DFT results

Crystal  Symmetry  System  Theory  Remark  Result
IrO2  P42/mnm  interstitial hydrogen atom, most favorable position, H 1-fold coordinated by O  DFT-r2SCAN  -  q_Bader(H) 0.65 e; hydrogen atomic volume V from Bader partitioning 1.2 Å^3
ZnSe  F-43m  interstitial H at the intrinsic stacking fault on (111), charge +1  DFT-r2SCAN  -  QTAIM charge of H at the energetically most favorable site in the fault -0.10 e; nearest-neighbour distance of H at the lowest-energy site in the fault 1.472 Å; Q_Bader(H), far from the fault -0.11 e; nearest-neighbor distance of H far from the fault 1.473 Å
hydrogen interstitial (H_i) in a-In-Ga-Zn-O with In:Ga:Zn = 1:1:4  -  q = 0, H–Zn = 1.73 and 2.02 Å, nearest O at 2.45 Å from H  DFT-r2SCAN  a learned potential made the glass  Bader atomic charge of H -0.16 e
H-occupied O vacancy in amorphous In-Ga oxide with In:Ga = 1:5  -  q = 0, H–Ga = 1.57 and 1.76 Å, nearest O at 2.29 Å from H  DFT-r2SCAN  a learned potential made the glass  Bader atomic charge of H -0.45 e
an O vacancy holding one H in amorphous In-Ga-Zn oxide (In:Ga:Zn = 3:1:1)  -  charge 0, with H bonded to Zn at 1.62 Å, In at 2.00 Å, and 2.62 Å from the nearest O  DFT-r2SCAN  a learned potential made the glass  Bader atomic charge of H -0.45 e
Ti2AlC  P63/mmc  H bound to the Al vacancy, H coordinated by 3 Ti  DFT-r2SCAN  -  q_Bader(H) -0.64 e; hydrogen atomic volume V from Bader partitioning 8.3 Å^3
Cu  Fm-3m  cleavage through a sheet of interstitial H in the (111) plane, 6.03 H per nm² or 1 per 3 primitive cells of the plane, neutral cell, cut between atomic planes 2.06 Å apart, with H on the relaxed surface after cleaving  DFT-r2SCAN  -  q_Bader(H) -0.28 e; shortest hydrogen-copper distance 1.724 Å; H height above the topmost host atom 0.95 Å
an extra H atom in amorphous Mo2C  -  in one cell, at the most stable site, with nearby atoms Mo 1.81, Mo 1.88, Mo 2.00 Å away  DFT-r2SCAN  a learned potential made the glass  Bader atomic charge q(H) -0.39 e; estimated partial volume per H atom 2.8 Å^3; largest displacement of any host atom (here Mo) 0.21 Å
Si  Fd-3m  cleavage fracture along a (111) sheet of H_i defects, H in the uncleaved crystal, H areal density 15.61 nm⁻², i.e. 2 per 2D primitive cell, uncharged cell, interlayer spacing 2.36 Å at the cut  DFT-r2SCAN  the guests by themselves already part the crystal  q_Bader(H) -0.63 e; shortest hydrogen-silicon distance 1.494 Å; out-of-plane expansion at the sheet 3.25 Å
Ta2N  P-31m  H trapped at a vacancy of N, the lowest of the inequivalent N sites, H next to 6 Ta  DFT-r2SCAN  -  q_Bader(H) -0.69 e; hydrogen atomic volume V from Bader partitioning 4.6 Å^3
single hydrogen atom at an oxygen vacancy site in amorphous In-Ga-Zn oxide, cation ratio In:Ga:Zn = 2:1:3  -  charge state 0, H–Zn bond 1.70 Å, H–In bonds 2.02 and 2.32 Å, shortest H–O distance 2.72 Å  DFT-r2SCAN  a learned potential made the glass  Bader atomic charge of H -0.45 e
single hydrogen atom at an oxygen vacancy site in amorphous In-Ga-Zn oxide, cation ratio In:Ga:Zn = 4:1:1  -  H attached to both Zn (1.67 Å) and In (2.14 Å), 2.39 Å from the closest O, charge state q = 0  DFT-r2SCAN  a learned potential made the glass  Bader atomic charge of H -0.50 e
MoC  P-6m2  H bound to the Mo vacancy, H coordinated by 1 C  DFT-r2SCAN  -  q_Bader(H) 0.05 e; hydrogen atomic volume V from Bader partitioning 3.4 Å^3
H-occupied O vacancy in amorphous Ga-Zn oxide with Ga:Zn = 1:5  -  q = 0, H–Zn = 1.62 and 1.73 Å, nearest O at 2.55 Å from H  DFT-r2SCAN  a learned potential made the glass  Bader atomic charge of H -0.44 e
hydrogen interstitial (H_i) in a-In-Ga-Zn-O with In:Ga:Zn = 5:1:6  -  q = 0, H–Zn = 1.72 and 1.79 Å, nearest O at 2.58 Å from H  DFT-r2SCAN  a learned potential made the glass  Bader atomic charge of H -0.29 e
MoP  P-6m2  interstitial H, most stable site, H next to 3 Mo  DFT-r2SCAN  -  q_Bader(H) -0.34 e; hydrogen atomic volume V from Bader partitioning 3.6 Å^3
V_O filled by one H in low-density amorphous InGaZnO4 (mass density 5.24 g/cm³)  -  H attached to both Zn (1.72 Å) and In (1.91 Å), 2.70 Å from the closest O, charge state q = 0  DFT-r2SCAN  a learned potential made the glass  Bader atomic charge of H -0.38 e
ZnO  P63mc  interstitially incorporated hydrogen at the prismatic fault with (11-20) habit plane, R = 1/2[1-101], q = +1  DFT-r2SCAN  -  QTAIM charge of H at the energetically most favorable site in the fault 0.56 e; nearest-neighbour distance of H at the lowest-energy site in the fault 0.973 Å; Q_Bader(H), far from the fault 0.53 e; nearest-neighbor distance of H far from the fault 0.965 Å
added hydrogen atom in amorphous Ir45Ta55  -  in one cell, at the highest saddle of the easiest endless path, with nearby atoms Ir 1.68, Ta 1.88, Ta 1.91 Å away  DFT-r2SCAN  a learned potential made the glass  Bader atomic charge q(H) -0.47 e; estimated partial volume per H atom 4.0 Å^3; largest displacement of any host atom (here Ir) 0.28 Å
an O vacancy holding one H in amorphous Ga-Zn oxide (Ga:Zn = 1:2)  -  charge 0, with H bonded to Ga at 1.57 Å, and 2.48 Å from the nearest O  DFT-r2SCAN  a learned potential made the glass  Bader atomic charge of H -0.42 e
SiC  P63mc  interstitial H at the (4,1) stacking fault on the (0001) plane, 4H, Zhdanov sequence towards the Si face, q = +1  r²SCAN (VASP)  -  net Bader charge on H at the most stable site in or next to the fault -0.1 e; minimum H–C separation for the most stable site at or adjacent to the fault 1.114 Å; Q_Bader(H), far from the fault 0.0 e; shortest H–C bond length far from the fault 1.114 Å
Ti  P63/mmc  interstitial hydrogen atom, most favorable position, H 6-fold coordinated by Ti  DFT-r2SCAN  -  q_Bader(H) -0.75 e; hydrogen atomic volume V from Bader partitioning 5.7 Å^3
single hydrogen atom at an oxygen vacancy site in amorphous In-Ga-Zn oxide, cation ratio In:Ga:Zn = 1:3:6  -  H attached to both Ga (1.74 Å) and Zn (1.81 Å), 2.72 Å from the closest O, charge state q = 0  DFT-r2SCAN  a learned potential made the glass  Bader atomic charge of H -0.48 e
single hydrogen atom at an oxygen vacancy site in amorphous In-Ga-Zn oxide, cation ratio In:Ga:Zn = 2:3:1  -  H attached to both Ga (1.62 Å) and In (2.07 Å), 2.35 Å from the closest O, charge state q = 0  DFT-r2SCAN  a learned potential made the glass  Bader atomic charge of H -0.49 e
Re  P63/mmc  H migration by the interstitial mechanism, at the highest saddle for diffusion along [001], H next to 3 Re  DFT-r2SCAN  -  q_Bader(H) -0.36 e; hydrogen atomic volume V from Bader partitioning 2.7 Å^3
TiAl3  I4/mmm  H bound to the Al vacancy, lowest-energy Al site, H coordinated by 2 Ti and 2 Al  DFT-r2SCAN  -  q_Bader(H) -0.68 e; hydrogen atomic volume V from Bader partitioning 7.6 Å^3
TaB2  P6/mmm  interstitial hydrogen atom, energetically preferred site, H with 2 B and 3 Ta neighbors  DFT-r2SCAN  the real crystal is probably full of vacancies, unlike this ideal one  q_Bader(H) -0.45 e; hydrogen atomic volume V from Bader partitioning 2.9 Å^3
Mo2C  Pbcn  H bound to the Mo vacancy, H adjacent to 3 Mo and 1 C  DFT-r2SCAN  -  q_Bader(H) -0.34 e; hydrogen atomic volume V from Bader partitioning 5.1 Å^3
H interstitial in an amorphous In-Zn mixed oxide (In:Zn = 1:2 by moles of metal)  -  H attached to both Zn (1.68 Å) and In (2.39 Å), 2.44 Å from the closest O, charge state q = 0  DFT-r2SCAN  a learned potential made the glass  Bader atomic charge of H -0.22 e
hydrogen interstitial (H_i) in a-In-Ga-Zn-O with In:Ga:Zn = 1:3:2  -  H attached to both Zn (1.79 Å) and Ga (1.95 Å), 2.37 Å from the closest O, charge state q = 0  DFT-r2SCAN  a learned potential made the glass  Bader atomic charge of H -0.23 e
added hydrogen atom in amorphous Ta4N5  -  single supercell, highest TS on the easiest percolation path, d(Ta) = 1.72, 1.80, 2.00 Å  DFT-r2SCAN  a learned potential made the glass  Bader atomic charge q(H) -0.47 e; estimated partial volume per H atom 2.3 Å^3; largest displacement of any host atom (here N) 0.23 Å
RuTi  Pm-3m  H trapped at a vacancy of Ti, H next to 2 Ru and 2 Ti  DFT-r2SCAN  -  q_Bader(H) -0.24 e; hydrogen atomic volume V from Bader partitioning 4.6 Å^3